Crystal; Case; Functional; a_iso(¹⁴N) [MHz]; Dipolar hyperfine coupling T of ¹⁴N (A∥ = A_iso + 2T) [MHz]; ¹⁴N NQCC [MHz]; Atomic spin population (Voronoi partitioning) [electrons]
beta-trisilicon tetranitride; Mn(Si), charge 0, spin 3/2, about Cs symmetry, nucleus: N with 2 Si at 1.72 Å and 1 Mn at 1.83 Å, 1.83 Å from the atom with the most spin; PBEsol on HSE06 geometries; -2.79; 1.90; -2.24; 0.072